First-principles data

t-phase ZrO2 (P42/nmc) with 3.12% Sr (cation-site basis) and 1.56% compensating O vacancies (O-site basis), in-plane lattice fixed to the polar phase's (111) plane at -2% biaxial strain, most stable orientation of this phase, one Zr31SrO63 special quasirandom structure by r2SCAN+rVV10 → mean qB(Sr) 1.59 e, mean qB(Zr) 2.69 e, mean qB(O) -1.35 e
Hf0.5Zr0.5O2 (polar orthorhombic Pca2₁) doped with Sr on 3.12% of the cation sublattice and charge-balanced by vacancies on 1.56% of O sites, (001) film, -2% biaxial strain, one Zr16Hf15SrO63 SQS by r2SCAN+rVV10 → mean qB(Sr) 1.58 e, mean qB(Hf) 2.72 e, mean qB(Zr) 2.68 e, mean qB(O) -1.35 e
HfO2:Sr (monoclinic P21/c, 6.25 cat.% Sr, compensating V_O at 3.12% of O sites, dopants sequentially filling adjacent cation planes ⊥ polar-phase c axis), supercell of Hf30Sr2O62, σij = 0 for all components by r2SCAN+rVV10 → mean qB(Sr) 1.57 e, mean qB(Hf) 2.72 e, mean qB(O) -1.37 e
monoclinic (P21/c) ZrO2 with Sr on 6.25% of the cation sites and compensating vacancies on 3.12% of the O sites, stress-free, one quasi-random Zr30Sr2O62 cell by r2SCAN+rVV10 → mean qB(Sr) 1.59 e, mean qB(Zr) 2.67 e, mean qB(O) -1.35 e
Hf0.75Zr0.25O2 (polar orthorhombic Pca2₁) doped with Sr on 6.25% of the cation sublattice and charge-balanced by vacancies on 3.12% of O sites, fully relaxed, single Hf23Zr7Sr2O62 SQS by r2SCAN+rVV10 → mean qB(Sr) 1.59 e, mean qB(Hf) 2.72 e, mean qB(Zr) 2.67 e, mean qB(O) -1.36 e
t-phase HfO2 (P42/nmc) with 9.38% Sr (cation-site basis) and 4.69% compensating O vacancies (O-site basis), fully relaxed, single Hf29Sr3O61 SQS by r2SCAN+rVV10 (remark: the tetragonal cell is distorted, and is tetragonal only on average) → mean qB(Sr) 1.59 e, mean qB(Hf) 2.72 e, mean qB(O) -1.37 e
monoclinic HfO2, space group P21/c, doped with strontium (3.12% of cation sites) and containing 1.56% compensating oxygen vacancies, in-plane lattice fixed to the polar phase's (111) plane at +2% biaxial strain, most stable orientation of this phase, one Hf31SrO63 special quasirandom structure by r2SCAN+rVV10 → mean qB(Sr) 1.59 e, mean qB(Hf) 2.71 e, mean qB(O) -1.36 e
ZrO2 (polar orthorhombic Pca2₁) doped with Sr on 6.25% of the cation sublattice and charge-balanced by vacancies on 3.12% of O sites, (001) film, +2% biaxial strain, one Zr30Sr2O62 SQS by r2SCAN+rVV10 → mean qB(Sr) 1.60 e, mean qB(Zr) 2.68 e, mean qB(O) -1.35 e